* La2Nd2Ir11 [P-3m1]: DFT (r2SCAN) density 16.00 g cm⁻³, DOS at EF 0.721 per eV per atom
* Zn2Ta3O5N3 [Cmc21]: DFT (PBEsol) calculated smallest direct band-gap energy Eg,dir 1.98 eV
* ordered MnGe₀.₇₅Si₀.₂₅ [R3]: DFT (r2SCAN) bulk modulus K 101 GPa
* As1 C1 Th2 [Fd-3m], (100) surface: r2SCAN+rVV10 E_vac − EF 2.95 eV